DFT results

Calculations on an O atom (bonded to 2 Ga and 1 Zn; 3.21 Å from the defect) at interstitial H (charge -1; as H on metal; nearest metals Zn at 1.6 Å, Zn at 1.8 Å, In at 2.7 Å, Zn at 3.2 Å and Zn at 3.6 Å) in melt-quenched amorphous InGaZnO4 (quench rate 270 K/ps) with DFT (r2SCAN) (remark: such values missed their lab check; a learned potential made the glass; the structure isn't a minimum in HSE06; usually not the lowest form at this charge) yield a quadrupole coupling C_Q of ¹⁷O of 4.57 MHz and a field-gradient asymmetry η of 0.44.